Simulation summary

| Crystal | Symmetry | System | Method | Remark | ⁷³Ge isotropic HF parameter a [MHz] | Anisotropic ⁷³Ge hyperfine coupling constant b (A∥ = a + 2b) [MHz] |
|---|---|---|---|---|---|---|
| zinc-blende Si0.5Ge0.5 | F-43m | germanium–silicon divacancy, an ordered alloy, charge +1, spin 1/2, about Cs symmetry, nucleus: Ge with 4 Si at 2.38 to 2.44 Å, 5.97 Å from the atom with the most spin, mean of 2 alike | DD-PBE0 on HSE06 geometries | the isotropic part lacks core polarization | -8.54 | -1.28 |